Computed values

| compound | space group | case | method | remark | result |
|---|---|---|---|---|---|
| wurtzite ZnO | P63mc | Ag on Zn's site, charge +1, spin 1, about Cs symmetry, nucleus: Zn with 4 O at 1.95 to 2.01 Å, 3.41 Å from the atom with the most spin, mean of 2 alike | DD-PBE0 on HSE06 geometries | - | C_Q(⁶⁷Zn) 11.2 MHz; net unpaired spin inside the atomic Voronoi polyhedron 0.005 electrons |
| InGaZnO4 | P2/m | N on O's site next to Zn on Ga's site, Ga and Zn ordered in rows, charge +3, spin 1/2, on the O site with 1 Ga and 3 In at a mean 2.15 Å, about C1 symmetry, nucleus: Zn with 4 O at 1.94 to 2.19 Å, 3.01 Å from the atom with the most spin | DD-PBE0 on HSE06 geometries | - | C_Q(⁶⁷Zn) 28.2 MHz; net unpaired spin inside the atomic Voronoi polyhedron 0.013 electrons |
| diamond cubic Si | Fd-3m | Zn on Si's site next to interstitial H, charge 0, spin 1/2, about C1 symmetry, nucleus: Zn with 1 H at 1.75 Å and 3 Si at 2.33 to 2.39 Å, part of the defect, 2.39 Å from the atom with the most spin | r2SCAN on HSE06 geometries | probably depends on the cell's size; the sign means little, as η is near 1 | C_Q(⁶⁷Zn) -36.6 MHz |